## tetragonal W4Ni2Rh3Ir7(0 0 1) surface in P-4m2, spin-unpolarized
r²SCAN results
surface energy γ: 3.02 J/m²